Calculations on SrGa₆ (space group P4/mmm) with rMS-RPBEl yield a ΔEf of -0.3 eV per atom.

With OFR2, we obtain for NbMnPtAl (space group F4̄3m) a ΔEf of -0.4 eV per atom.

With PBEsol, we obtain for VZnCd2Al3 (space group C2/m) a ΔEf of 0.0 eV per atom.

With r²SCAN, we obtain for Ti5Ni3 (space group P4/mmm) a ΔEf of -0.3 eV per atom.